## silicon vacancy (V_Si) near the interface of SiO₂ with (001)-oriented Si₀.₇₅Ge₀.₂₅ coherently strained to silicon, d = 2.0 Å from interface 2 into Si₀.₇₅Ge₀.₂₅, NN: 4 Si
HSE06 results
remark: one site in one model; one charge is only metastable; a nearby site is lower; a lower state of another sort isn't counted; the defect moves or rebonds away from this site; includes a wider rearrangement of the stack; the carrier is trapped on other atoms nearby; not converged with the cell's size; this method missed its lab check
E_t − E_v (+1/0), Si₀.₇₅Ge₀.₂₅: -1.27 eV
E_c − E(+1/0), Si₀.₇₅Ge₀.₂₅: 2.19 eV
(+1/0) charge transition level above the VBM of amorphous SiO₂: 3.12 eV
separation between the amorphous SiO₂ conduction-band edge and the +1/0 trap level, E_C − E_t: 4.35 eV